indium monotelluride (InTe), nanosheet, two monolayers stacked with a 180° twist, tellurium above tellurium | PBE+D3 | electron affinity: 4.0 eV